α-cristobalite SiO2(101) with 4.9 Si-H per nm², reaction Mo(CO)6 → Mo(CO)5* + CO, 1.63 nm² cell | r2SCAN+rVV10 (remark: this method missed its lab check on barriers; a lower path may exist; the saddle may be that of another motion) | transition-state energy relative to the adsorbed state: 1.58 eV | apparent activation energy relative to the separated reactants: 1.17 eV